MgGa6Al [P4/mmm], pressure: 5 GPa
functional: DFT (PBEsol)
V/N: 16.3 Å³ per atom